crystal, case, method, intrinsic atomic orbital (IAO) charge of the Zn atom [e], intrinsic atomic orbital charge on the nitrilotriacetate ligand [e], average IAO charge per water ligand [e], most positive H atomic charge (IAO) [e]
aqueous-phase [Zn(C6H6NO6)(H2O)2]−, "distorted octahedral, singlet, ligand bound by 1 amine N and 3 carboxyl O; ligand, in any protonation state: nitrilotriacetate", ωB97M-V/SMD//B3LYP-D4 with no outer waters, 1.55, -2.67, 0.06, 0.435